Bi2Mg6N (space group No. 225), neutral Mg-on-Bi antisite defect, 36-atom supercell by r²SCAN -> mean radial displacement of the defect's first coordination shell (positive outward) -0.110 angstrom, maximum host-atom displacement 0.110 angstrom
delafossite InCuO2, substitutional Pd on the In site, 1 out of 7 by GGA-PBEsol -> energy of substitution 3.3 eV
Al3C (space group R-3m), Ge substituting for Al (12-fold site), 1 in 21 by AM05 -> density of states within about 0.4 eV of the Fermi energy 0.229 states/eV per atom
Mg2GeO4 (space group No. 141), substitutional Mo on the Ge site, 1 out of 4 by r²SCAN -> theoretical largest spacing between adjacent energy levels near the Fermi level 2.964 eV, theoretical HOMO-LUMO energy gap ΔEHL 0.814 eV; vs expt.: Mg2GeO4 (spinel, Fd-3m): optical gap 5.1 eV (film, spectroscopic ellipsometry)
WV2HfO10 (space group No. 75), neutral missing O atom (next to 1 V), 28-atom supercell by HSE06 -> theoretical HOMO-LUMO energy gap ΔEHL 2.075 eV, cell spin magnetic moment 2 Bohr magnetons, largest atomic spin magnetic moment 0.733 Bohr magnetons
Sn2PbTe3 (space group No. 71), (010) face, d_slab = 6.3 Å by SCAN -> electron affinity 3.4 eV
Ru7Mo3Nb4 (space group No. 10), substitutional Ta on the Mo site (8-fold site), 1 out of 6 by HSE06 -> density of states within about 0.4 eV of the Fermi energy 0.404 states/eV per atom
YCo3Cu2 (space group P6/mmm), neutral Y vacancy, 36-atom cell, from the pure elements by r²SCAN -> E_form 3.9 eV
Al5P3AsSb (space group R3m), (11-20) surface, 8.0 Å film by r2SCAN+rVV10 -> electron affinity 4.3 eV
Al2NiLu (space group No. 63), (001) face, d_slab = 13.5 Å by GGA-PBEsol -> theoretical E_gap 0.0 eV
Sr2PbO4-type SnCd2O4, neutral missing Sn atom, pure-element reservoirs, 28-atom supercell by LDA (remark: doubtful: it includes the strain energy of another functional's geometry) -> E_form 11.9 eV
Zr2O2TeS (space group No. 8) by SevenNet-0 (machine-learned potential) (remark: doubtful: it includes the strain energy of another functional's geometry) -> formation energy -2.1 eV/atom
Ga2Zn3CdAg2S8 (space group No. 1), substitutional Cl on the S site (site 2 of 8), 1 out of 16 by optPBE-vdW -> cell spin magnetic moment 0.924 Bohr magnetons, largest atomic spin magnetic moment 0.265 Bohr magnetons
HgCaBr2 (space group No. 166) by HSE12s+SOC -> theoretical direct gap Eg,dir 3.748 eV, reciprocal of the direction-averaged inverse hole effective mass 1.379 m_e
SnGe6Si (space group Amm2), neutral Si-on-Ge antisite (site 2 of 4), 32-atom cell, from the pure elements by PET-OMat-S (machine-learned potential) -> E_form 0.1 eV
Zn8S3Se4Te (space group No. 156), substitutional In on the Zn site (site 2 of 8), 1 out of 24 by optB88-vdW (remark: doubtful: it includes the strain energy of another functional's geometry) -> energy of substitution 1.6 eV
Al4Se5S (space group No. 8) by r2SCAN+D3(BJ) -> effective mass of electrons 0.53 m_e
Ni3Co5 (space group No. 65), substitutional Rh on the Co site (site 1 of 3), 1 out of 20 by r²SCAN -> density of states within about 0.4 eV of the Fermi energy 0.872 states/eV per atom, spin polarisation near the Fermi level -69.06 %, cell spin magnetic moment 44.78 Bohr magnetons, largest atomic spin magnetic moment 2.007 Bohr magnetons
PtV5C2 (space group No. 71) by GGA-PBEsol -> formation energy -0.5 eV/atom
WV (space group No. 227), (111) face, d_slab = 14.1 Å by r²SCAN -> density of states within about 0.2 eV of the Fermi energy 0.873 states/eV per atom
RbPtO6I (space group P312), (11-20) surface, 10.4 Å film by vdW-DF2 (remark: doubtful: it includes the strain energy of another functional's geometry) -> γ_surf 0.6 J/m^2
Ni2PtCo (space group No. 119), neutral interstitial N, 32-atom supercell by r²SCAN (remark: doubtful) -> density of states within about 0.4 eV of the Fermi energy 0.945 states/eV per atom, cell spin magnetic moment 29.86 Bohr magnetons
Mg4SnGeO8 (space group F-43m) by r²SCAN -> theoretical E_gap 3.3 eV
MnCsTe2 (space group No. 2), substitutional Pb on the Mn site, 1 out of 8 by r²SCAN (remark: doubtful: the moment doesn't fit the electron count, so bands are partly filled on this k-mesh) -> cell spin magnetic moment 4.333 Bohr magnetons, largest atomic spin magnetic moment 4.174 Bohr magnetons